rev-vdW-DF2 run on reaction Rh(acac)* → Rh(CH3C(O)CHC(CH2)O)* + H* on Si-terminated MnP-type RhSi(011) (axes b < a < c), acac: acetylacetonate (remark: the barrier may be too low, as DFT didn't follow the whole path) finished: carbon-hydrogen distance in the activated complex (bond being broken) = 1.62 angstrom, ν_imag of the transition state (magnitude, slab frozen) = 764 cm⁻¹, Q_ads^TS (Bader, net) = -1.51 e, ZPE correction to the forward barrier = -0.13 eV
B2GP-PLYP-D3(BJ)//ωB97X-D3(BJ) run on gaseous Sb(NH2), name: amidoantimony (remark: not checked against measurements; a ground state's spin is unsure) finished: vertical ionization potential = 7.48 eV, adiabatic ionization energy (AIE) = 7.27 eV, EA_v = 0.81 eV, adiabatic electron affinity (AEA) = 0.89 eV
PBE0-D3(BJ)//ωB97X-D3(BJ) run on gaseous Zn(allyl)Cl, name: (allyl)chlorozinc (remark: not checked against measurements) finished: vertical ionization potential = 8.97 eV, adiabatic ionization energy (AIE) = 8.47 eV, adiabatic electron affinity (AEA) = 0.53 eV, vertical detachment energy (VDE) of the anion = 1.53 eV
PBEsol at r²SCAN's lattice run on wurtzite gallium(III) nitride, H_i-H_i associate, charge 0, C3v symmetry finished: length of the defect's H-H bond = 0.756 angstrom
rev-vdW-DF2 run on C2H5 on the (111) surface of molybdenum finished: nearest surface Mo distance from adsorbate C = 2.24 angstrom, r_max(C–H), adsorbate-internal bonds = 1.13 angstrom, intra-adsorbate C–C bond length = 1.53 angstrom
harmonic transition-state theory on RPBE//rev-vdW-DF2 run on surface reaction Al(N(CH3)2)Cl2(ads) → Al(N(CH3)2)Cl(ads) + Cl(ads) on Al-terminated γ-TiAl(110) finished: 200 °C forward rate constant, log10(k/s⁻¹) = 10.3, 300 °C forward rate constant, log10(k/s⁻¹) = 10.8, 400 °C forward rate constant, log10(k/s⁻¹) = 11.1, common logarithm of the rate constant of the back reaction in s⁻¹ per site, at 300 °C and unit coverages = 11.2, reactive sticking coefficient at 300 °C (log10) = 0.0
transition-state theory with Eckart tunneling on ωB97M-V//ωB97X-D3(BJ) run on the gas-phase ligand exchange Ir(EtCp)(chd) + Al(CH3)3 → Ir(CH3)(chd) + Al(EtCp)(CH3)2, chd: 1,3-cyclohexadiene (remark: not checked against measurements; in ωB97M-V at 300 °C it's limited by the products' separation, so only an upper bound) finished: log10 of the high-pressure-limit rate constant (cm³ molecule⁻¹ s⁻¹) at 100 °C = -34.7, log10 of the high-pressure-limit rate constant (cm³ molecule⁻¹ s⁻¹) at 200 °C = -29.0, log10 of the high-pressure-limit rate constant (cm³ molecule⁻¹ s⁻¹) at 300 °C = -25.6, log10 of the high-pressure-limit rate constant (cm³ molecule⁻¹ s⁻¹) at 400 °C = -23.9
PBE0-D3(BJ)//ωB97X-D3(BJ) run on gas-phase H⁺ formation via e⁻ + CF3CH=CHCF3 → H⁺ + CF3CHCCF3 + 2e⁻, parent molecule: (E)-1,1,1,4,4,4-hexafluoro-2-butene finished: Eth (thermochemical, 0 K) = 18.38 eV
rev-vdW-DF2 run on CH3Cl adsorbed on the Si-terminated (10-11) surface of hexagonal MoSi2 (remark: this method missed its lab check) finished: adsorption energy ΔE_ads (exothermic negative) = -0.36 eV, formation energy referenced to gas-phase CH4, HCl and H2 = 0.49 eV
ωB97X-D3(BJ) run on transition state of the gas-phase ligand exchange Pt(acac)2 + SiH2Cl2 → Pt(acac)Cl + SiH2ClOC(CH3)(CHC(CH3)(O)), singlet path, step 1 of 2; acac: acetylacetonate finished: Si-O bond distance (bond that forms during the reaction) = 2.07 angstrom, MBO(Si–O) for the bond formed during the reaction = 0.38
PBEsol + Kubo-Greenwood run on amorphous phase of Cu65Si35, melt-quenched, atoms at rest (remark: the same calculation in r2SCAN missed its lab check on glasses; a learned potential made the glass) finished: residual electrical resistivity = 107 μΩ·cm
r²SCAN on r²SCAN+rVV10 geometries run on Mg_Ga complexed with Hf_Ga at the (10-10) wall between 180° domains in wurtzite-structured GaN, the zigzag inversion boundary IDB*, charge 0, defect at (0.333, 0.667, 0) and (-0.333, 0.333, -0.5) of the non-polar parent's cell, one defect per 99 Å² of wall, wall moving held flat (remark: not checked against measurements) finished: highest overall energy barrier for domain-wall motion past the defect in the easier direction = 3.524 eV, overall DW propagation barrier across the defect site (harder direction) = 3.560 eV, activation energy for motion of an equal area of pristine domain wall = 3.418 eV
one-shot HSE06 on r²SCAN+rVV10 orbitals and geometries run on free-standing (101) slab of tetragonal (P42/nmc) HfO2 with 6 cation layers, indexed on a 3.6 × 3.6 × 5.2 Å cell, bare, doped with 1 Ti for Hf per 45 Å² cell, dopants in the outermost cation layer (remark: the same calculation in r2SCAN+rVV10 missed its lab check; includes the doped film's leaving its phase) finished: dopant segregation energy from the center of the film (negative when segregation is favored) = -1.277 eV per Ti
ωB97M-V//r²SCAN+rVV10 run on amorphous HfOF2, reaction HfCl3* + F* + SiCl4(g) → HfCl4* + SiFCl3(g) at a top Hf atom (originally bonded to 6 F), 1.39 nm² cell (remark: not checked against measurements; a state may be metastable; one site of one small amorphous model) finished: ligand-uptake reaction energy = 0.09 eV
r²SCAN on r²SCAN+rVV10 geometries run on bare TiSi2 (001) substrate (C54 phase), intact adsorbed SiH2I2, coverage 0.64 per nm² (remark: the thin slab distorts; the surface is metastable, as it has a lower form; at best metastable, as a reacted form is lower) finished: work function after adsorption = 3.40 eV
ωB97M-V/SMD//B3LYP-D4 run on intermediate in the aqueous cleavage of the Si-H bond of SiHF2-H by HF, 3 further explicit waters, etchant at 1 mol/L, associative path; at this point: adduct finished: Wiberg bond index (WBI) for the Si-H bond to the departing group = 0.86, q_IAO(central Si) = 1.49 e, IAO charge q(H) of the leaving atom = -0.24 e